First-principles data

formula  space group  system  theory  result
Mn₂ZrLiSe₆  P-3m1, No. 164  neutral selenium vacancy (V_{Se}) (next to 3 Mn), 30-site supercell  MS0  density of states N(E) averaged over approximately E_F ± 0.4 eV 0.265 states/eV per atom; spin polarization near E_F 87.89 %; total spin moment per cell 23 μB; max. atomic spin moment m_s 4.000 μB
C11b AlCr₂  I4/mmm, No. 139  calcium at the chromium position (Ca_{Cr}), on 1 of 18 sublattice sites  r²SCAN  density of states N(E) averaged over approximately E_F ± 0.4 eV 0.731 states/eV per atom
Mo₂NbVO₁₀  P4mm, No. 99  -  PBEsol  density of states N(E) averaged over approximately E_F ± 0.4 eV 0.284 states/eV per atom; spin polarization near E_F -1.82 %; max. atomic spin moment m_s 0.409 μB
A15 Cr3Pt  Pm-3n  -  r2SCAN+rVV10  density of states N(E) averaged over approximately E_F ± 0.4 eV 1.305 states/eV per atom
Au₁₀PdCu  C2/m, No. 12  -  WC  density of states N(E) averaged over approximately E_F ± 0.4 eV 0.324 states/eV per atom
InHfMg₂  P4/mmm, No. 123  cadmium at the indium position (Cd_{In}), on 1 of 8 sublattice sites  HSE06  density of states N(E) averaged over approximately E_F ± 0.4 eV 0.381 states/eV per atom
Au8In3  C2/m  Ag substituting for In (next to 11 Au and 1 In), 1 in 9  PBEsol  density of states N(E) averaged over approximately E_F ± 0.4 eV 0.280 states/eV per atom
AlGa₄Y  Pmma, No. 51  neutral interstitial aluminum (Alᵢ), 48-site supercell  OFR2  density of states N(E) averaged over approximately E_F ± 0.4 eV 0.354 states/eV per atom
Ti6In2N  P4/mmm  Pb substituting for In, 1 in 8  vdW-DF-cx  density of states N(E) averaged over approximately E_F ± 0.4 eV 1.203 states/eV per atom
Ti₃HfAs₂P₂  P3m1, No. 156  selenium at the phosphorus position (Se_{P}) (next to 6 Ti), on 1 of 8 sublattice sites  r2SCAN-L  density of states N(E) averaged over approximately E_F ± 0.4 eV 0.417 states/eV per atom
Ba2CoTaO6  Fm-3m  Hf substituting for Ta, 1 in 4  r²SCAN  density of states N(E) averaged over approximately E_F ± 0.4 eV 0.219 states/eV per atom; spin polarization near E_F -46.98 %; total spin moment per cell 16.71 μB; max. atomic spin moment m_s 3.169 μB
Sc₅Si₃  P6₃/mcm, No. 193  -  HSE06  density of states N(E) averaged over approximately E_F ± 0.4 eV 0.429 states/eV per atom